DFT-PBEsol run on LaNbC2 [P4/mmm], on the lattice of ScNbC2 finished: mean distance to the nearest neighbour = 2.232 Å, mean distance from the La site to its 6 nearest neighbours = 2.249 Å
PBE+D3(BJ) run on SbB7N8 [Cm], fixed AlB7N8 cell finished: mean distance to the nearest neighbour = 1.485 Å, mean distance from the Sb site to its 3 nearest neighbours = 2.060 Å
DFT-PBE run on HfSi2N4 [Cc], -3.6% axial strain along [100] at fixed cross-section finished: mean distance to the nearest neighbour = 1.753 Å, shortest distance from Si to its first shell of neighbours = 1.660 Å, longest distance from Si to its first shell of neighbours = 1.908 Å
rev-vdW-DF2 run on SnPbSeTe, 2D sheet finished: mean distance to the nearest neighbour = 2.884 Å, height between the outermost atoms = 9.103 Å, lattice constant a = 4.471 Å, lattice constant b = 4.526 Å, mean distance from the Pb site to its 3 nearest neighbours = 3.027 Å
DFT-PBE run on SnSSe, sheet, +6% biaxial strain in its plane finished: mean distance to the nearest neighbour = 2.724 Å, height between the outermost atoms = 2.916 Å, shortest distance from Sn to its first shell of neighbours = 2.696 Å, longest distance from Sn to its first shell of neighbours = 2.779 Å
DFT-PBE run on InGaN2 [P-4m2], (001) biaxial strain, ε∥ = -3%, ε⊥ = 0 finished: mean distance to the nearest neighbour = 1.998 Å, shortest distance from Ga to its first shell of neighbours = 1.956 Å, longest distance from Ga to its first shell of neighbours = 1.956 Å
DFT-PBE run on tin monoxide (SnO), 2D sheet, uniaxial Δa/a0 = +4.8% at fixed transverse dimensions, with a the shortest lattice vector finished: mean distance to the nearest neighbour = 2.256 Å, height between the outermost atoms = 2.292 Å, shortest distance from O to its first shell of neighbours = 2.256 Å, longest distance from O to its first shell of neighbours = 2.291 Å
DFT-PBEsol run on carbon (C), 2D sheet, uniaxially strained in-plane by +4%, normal to a shortest lattice vector finished: mean distance to the nearest neighbour = 1.432 Å, height between the outermost atoms = 0.000 Å, shortest distance from C to its first shell of neighbours = 1.432 Å, longest distance from C to its first shell of neighbours = 1.470 Å, transverse strain in the plane = -0.648 %
DFT-PBE run on SrMg2P2 [P-3m1], fixed SrMg2As2 cell finished: mean distance to the nearest neighbour = 2.794 Å, mean distance from the P site to its 4 nearest neighbours = 2.681 Å
DFT-PBE run on Cd2HfPbO6 [I4/m], on the lattice of Cd2HfSnO6 finished: mean distance to the nearest neighbour = 2.109 Å, mean distance from the Pb site to its 6 nearest neighbours = 2.128 Å
DFT-PBE run on CaMnSnO4 [Imma], +3% axial strain along [100] at fixed cross-section finished: mean distance to the nearest neighbour = 2.154 Å, shortest distance from Mn to its first shell of neighbours = 2.209 Å, longest distance from Mn to its first shell of neighbours = 2.341 Å
DFT-PBE run on Nb4CN3 [Pm-3m], fixed Hf4CN3 cell finished: mean distance to the nearest neighbour = 2.281 Å, mean distance from the Nb site to its 6 nearest neighbours = 2.281 Å
DFT-PBEsol run on LiScN2Br2 [P21/c], fixed LiScN2Cl2 cell finished: mean distance to the nearest neighbour = 1.909 Å, mean distance from the Br site to its 3 nearest neighbours = 2.520 Å
DFT-PBEsol run on VMoCo2Si2 [Pmn21], +1.5% biaxial strain in the (001) plane, other dimensions held finished: mean distance to the nearest neighbour = 2.340 Å, shortest distance from V to its first shell of neighbours = 2.540 Å, longest distance from V to its first shell of neighbours = 3.224 Å
PBE+D3(BJ) run on SnTeSeO8 [P3m1], fixed SnMoTeO8 cell finished: mean distance to the nearest neighbour = 1.772 Å, mean distance from the Se site to its 4 nearest neighbours = 1.676 Å
DFT-PBEsol run on CrPCl, 2D sheet, in-plane uniaxial ε = +3%, ⊥ shortest lattice translation, other dimensions kept constant finished: mean distance to the nearest neighbour = 2.341 Å, height between the outermost atoms = 2.526 Å, shortest distance from P to its first shell of neighbours = 2.251 Å, longest distance from P to its first shell of neighbours = 2.264 Å